Calculated properties

HSE06 ΔSCF on r²SCAN+rVV10 geometries predicts that a Hf atom (in C12H14Hf; bonded to 10 C, and to 2 O of the surface) of the adsorbed product of the step O-H* + O-Hf(MeCp)2(OMe)* → (O)2Hf(MeCp)2* + MeOH (earlier: Hf(MeCp)2Me(OMe) binds at O-H and loses Me as CH4) on monoclinic HfO2(-111) hydroxylated to 2.3 bridged and 2.3 terminal OH groups/nm² (0.76 nm⁻² coverage) (remark: its lab check passed, but had no case like this; the product may have lower forms; less sure for a transition metal in a compound) has an E_B(Hf 4f7/2) − E_B(substrate Hf 4f7/2) of -0.10 eV. PBEsol ΔSCF on r²SCAN+rVV10 geometries predicts that a Hf atom (bonded to 4 I, and to 2 O of the surface) of intact adsorbed HfI4 on amorphous SiO2 surface at a coverage of 4.1 Si-CH3 groups per nm² (0.69 nm⁻² coverage) (remark: not checked against measurements; one small patch, and a learned potential made the glass; at best metastable, as a reacted form is lower; less sure for a transition metal in a compound) has a ΔE_B(Hf 4f7/2) relative to Hf bound to 4 I in HfI4(g) of -1.56 eV.